Calculated properties

According to TASK on r2SCAN+rVV10 geometries, tantalum-doped 2H-WSe2 (P63/mmc) at a doping concentration of 2.0×10²¹ cm⁻³ (12.5% of W sites) (layered bulk, periodic dopants (q = 0), undoped r2SCAN+rVV10 cell, w/o SOC) (remark: the same calculation in HSE06 missed its lab check) has a calculated band gap change of the undoped host at the same hole concentration in a jellium background of 0.008 eV.
According to PBEsol with a finer k-mesh on r2SCAN+rVV10 geometries, an MFM capacitor of tetragonal (P4mm) BaTiO3 (001) with its VN(001) top and bottom electrodes shorted (17 cation planes thick, ending in TiO2, rock-salt VN strained to fit the film, abrupt single-domain model) (remark: the same calculation in r2SCAN+rVV10 missed its lab check; carriers spilled into the film in r2SCAN+rVV10, so barriers and fields reflect a pinned band edge, not the interface; includes any change in the interface's bonding) has an n-type SBH difference between polarization states (away from minus toward the electrode) of 0.11 eV.
According to HISS, near-interfacial oxygen vacancy in the Al2O3/Ge(001) system (1.4 Å into the amorphous Al2O3 film, measured from interface 1 (top (001) surface of Ge in contact with Al2O3), mixed-coordination site (1 Al, 1 Ge)) (remark: one site in one model; includes a wider rearrangement of the stack; the carrier is trapped on other atoms nearby; not converged with the cell's size; a lower structure may be missing; the same calculation in HSE06 missed its lab check) has a U_eff (q = +1) of -0.66 eV.
At the r2SCAN-D4//ωB97X-D3(BJ) level, gaseous AsO(OH)2 (name: dihydroxooxoarsenic) (remark: not checked against measurements) shows an ionization energy without geometry relaxation of 10.25 eV, an adiabatic IP of 9.10 eV, an electron affinity at the fixed neutral geometry of 2.39 eV, an electron affinity (adiabatic) of 3.12 eV and an anion VDE of 3.42 eV.
According to transition-state theory on optB88-vdW//r2SCAN+rVV10 (no better than guessing on published processes), the initial uptake of tetrakis(dimethylamido)hafnium after the inhibitor butyl(dimethylamino)dimethylsilane (100 Pa; a layer with a one-molecule gap in each cell wherever it stays) on bare W(110) versus amorphous Si3N4 with 4.3 NH2 and 4.3 NH per nm² (precursor partial pressure 10 Pa) (remark: r2SCAN+rVV10 missed its lab check on sticking probabilities; first steps on ideal surfaces, not a film's selectivity; one patch of a glass that a learned potential made; the slab has a lower form; this approach missed its lab check on selectivity; uptake on W(110) is rough) has a decadic logarithm of the uptake rate ratio r(W(110))/r(Si3N4) at 150 °C of -4.5.
At the HSE06 on r2SCAN geometries level, O-doped GaN (P63mc, 2.78% of N sites substituted, 1.2×10²¹ cm⁻³) (periodic charge-neutral doping, pristine r2SCAN lattice constants, SOC not included) (remark: not checked against measurements) shows a number of conduction-band electrons per donor of 1 and a calculated host bandgap before doping of 3.199 eV.
At the GGA-PBEsol level, pseudomorphic Nb on Pd(110) (remark: the same calculation in r2SCAN+rVV10 missed its lab check on wetting) shows an incremental formation energy per atom of layer 1 vs. unstrained bulk metal (negative values indicate wetting) of -0.17 eV, an energy cost per atom of growing monolayer 2 from strain-free bulk metal of 0.08 eV, an energy cost per atom of growing monolayer 3 from strain-free bulk metal of 0.15 eV, a γ(1 ML/substrate) − γ(bare substrate), with μ_metal = E_bulk of -0.26 J m⁻² and an energy per atom to bury the first monolayer beneath the top substrate layer of -1.09 eV.
According to HSE, interstitial H in a heterostructure of amorphous Al2O3 between TiN(001) electrodes carrying 5.2 extra O per square nanometre (at interface 1, 2.5 Å away from the last atomic plane of the electrode, 8.6×10¹³ cm⁻²) (remark: one site in one model; only its sign was checked against measurements) has a change in electron barrier height, ΔΦ_B,n (positive = higher EWF) of -0.38 eV.
At the LAK on r2SCAN geometries level, an In atom (bonded to 5 O; 2.56 Å from the defect) at interstitial H (charge +1; as a hydroxyl; nearest metals Ga at 2.6 Å, In at 2.6 Å, Zn at 2.6 Å, Zn at 2.9 Å and Ga at 3.2 Å) in InGaZnO4 in the amorphous state (remark: such values missed their lab check, which had only other elements; a learned potential made the glass; includes a lasting rearrangement of the glass) shows a ¹¹⁵In NQCC (C_Q) of 191 MHz.
At the r2SCAN+rVV10 level, the reaction MoF6 → MoF5* + F* (dissociative adsorption) on unpassivated monoclinic HfO2(-111) surface (1.31 nm² slab cell) (remark: not checked against measurements; a further reaction gives a lower product) shows an energy change on going from the separated reactants to the product of -3.43 eV.
At the PBEsol + Boltzmann transport with a constant mean free path level, MgAl2 (I4_1/amd) (r2SCAN-relaxed structure) (remark: the same calculation in r2SCAN missed its lab check) shows an apparent charge-carrier density from the modulus of the mean Hall constant at 295 K of 29.5 ×10²² cm⁻³ and a μ_H/λ at 295 K (mean free path λ in nm) of 0.287 cm² V⁻¹ s⁻¹.
At the r2SCAN-D4//ωB97X-D3(BJ) level, gaseous HfCl(OMe) (name: chloro(methoxo)hafnium) (remark: not checked against measurements; the spin-orbit correction may lower a closed shell slightly too much) shows an ionization energy without geometry relaxation of 7.33 eV, an adiabatic IP of 6.60 eV, an electron affinity at the fixed neutral geometry of 0.69 eV and an electron affinity (adiabatic) of 0.78 eV.
According to DD-RSH-CAM, H replacing O in α-TeO2 has a shortest H–Te bond length, q = +1 of 1.69 Å, a displacement of H from the lattice site in charge state +1 of 0.35 Å, a shortest H–Te bond length, q = -1 of 1.71 Å and a displacement of H from the lattice site in charge state -1 of 1.04 Å.
At the r²SCAN level, Cl substituting for W at the coincidence interface of tetragonal WSi2(110) with Si-terminated 3C-SiC(111) (most stable solute position, Γ = 1/0.71 atoms/nm², 4:9 interface supercell, twisted by 0.2°, SiC lattice strained -1.7% and -2.5%) (remark: an idealized interface, with no sites tried inside the SiC) shows a minimum Cl-Si distance from the solute of 2.19 Å, a minimum Cl-C distance from the solute of 2.85 Å, a Bader charge on the Cl solute atom of -0.95 e, a local magnetic moment of the Cl solute from Hirshfeld analysis of 0.00 μB and a Voronoi cell volume of the Cl solute of 16.3 Å³.
According to r2SCAN+rVV10, a superlattice of alternating rutile TiO2 and SnO2 layers in the (100) orientation (5 cation layers alternating with 1, no applied stress, P2/m space group) (remark: not checked against measurements; the rutile cell can't hold a distortion that may lower it) has an O-projected weight of the valence band edge of 0.98, a normalized projection of the CBM onto Ti atoms of 0.92 and a normalized projection of the CBM onto O atoms of 0.05.
At the scalar-relativistic MP2 level, the isolated neutral Te–Hg diatomic system (lowest electronic state found, relative to the separated-atom limit) (remark: not checked against measurements) shows a two-body interaction energy at 1.5 Å separation of 38.45 eV, a two-body interaction energy at 1.6 Å separation of 24.60 eV, a two-body interaction energy at 1.8 Å separation of 9.603 eV, a two-body interaction energy at 2 Å separation of 3.228 eV, a two-body interaction energy at 2.2 Å separation of 0.697 eV and a two-body interaction energy at 2.4 Å separation of -0.109 eV.
According to r2SCAN+rVV10//rev-vdW-DF2, the (211) facet of NiAl (Pm-3m) (remark: not checked against measurements) has a surface energy σ of 2.41 J m⁻².
At the r2SCAN-D4//ωB97X-D3(BJ) level, the electron-impact fragmentation of CoI(CO)2 gas into the anion CoI(CO)⁻ and the cation CO⁺ (remark: not checked against measurements) shows a 0 K thermochemical threshold energy of 13.09 eV.
At the scalar-relativistic MP2 level, the isolated neutral F–Hf diatomic system (lowest-energy state found, zero impact parameter, as a function of c.m. collision energy) (remark: not checked against measurements; lacks spin-orbit coupling, which matters here) shows a r_min at 1 eV of 1.374 Å, a r_min at 3 eV of 1.339 Å, a r_min at 10 eV of 1.247 Å, a r_min at 30 eV of 1.098 Å and a r_min at 100 eV of 0.883 Å.
At the PBEsol + Landauer transport level, fluorine impurity at the Σ5 (210)[001] symmetric tilt boundary in fcc copper (solute in place of Cu, solute density per area 7.0 nm⁻²) (remark: the same calculation in r2SCAN missed its lab check on pure metals' clean boundaries; the solute changed the boundary's structure) shows an impurity-induced excess boundary resistance (resistance × area) of 1.2 fΩ m², an area-specific resistance of 1.34 fΩ m², an electron reflection coefficient R (mean) of 60.9 % and an area-normalised Landauer conductance, G/A of 0.4545 ×10¹⁵ S/m².
According to r2SCAN+rVV10, one NH3 molecule in F-doped silicon oxide (SiOF) with 7 at.% F (amorphous Si36F8O68 model) (in a ring of 10 Si and 10 O atoms at the bottleneck of a single cell, with a closest contact of 2.00 Å (N–Si), centered 1.72 Å from the nearest atom in the unperturbed amorphous structure) (remark: the glass is a bond-switching model) has a hop length of 3.9 Å, a maximum host-atom displacement between the endpoints of the migration step of 0.4 Å, a diffusion barrier of that individual hop from its less stable site, with coarser settings of 0.53 eV and an E_m of that single hop from its lower-energy site (coarser settings) of 0.64 eV.
At the scalar-relativistic PBE0 level, the isolated neutral Rb–Lu diatomic system (collision treated classically, repulsive wall only, lowest state found, as a function of relative translational energy) (remark: not checked against measurements) shows a transport cross-section σ_tr at E = 100 eV of 5.15 Å², a transport cross-section σ_tr at E = 300 eV of 3.20 Å², a transport cross-section σ_tr at E = 1000 eV of 1.78 Å² and a transport cross-section σ_tr at E = 3000 eV of 0.988 Å².
At the r2SCAN+rVV10 level, SiCl4 adsorbed on bare Si(100), with buckled dimers (p(2×2)) (coverage 0.85 per nm², intact) (remark: at best metastable, as a reacted form is lower in r2SCAN+rVV10) shows a surface deformation energy of 0.01 eV, an E(adsorbate in adsorbed geometry) − E(relaxed free adsorbate) of 0.00 eV, an interaction energy (E_int) of the distorted fragments, adsorbate and surface of -0.43 eV, a non-local van der Waals contribution to the adsorption energy of -0.30 eV, a change in zero-point vibrational energy on adsorption of 0.01 eV and a highest harmonic wavenumber of the adsorbate of 619 cm-1.
At the HSE level, TaSn2 (Fddd) (r2SCAN structure, axes a < b < c) shows an a-axis ρ₀λ figure of merit in the constant-mean-free-path approximation of 19.1 ×10⁻¹⁶ Ω m², a (ρ₀λ)_b, constant mean free path of 15.5 ×10⁻¹⁶ Ω m², a resistivity–mean free path product for transport along c, constant-λ approximation of 23.7 ×10⁻¹⁶ Ω m² and a ρλ product (constant mean free path, from the direction-averaged conductivity) of 18.8 ×10⁻¹⁶ Ω m².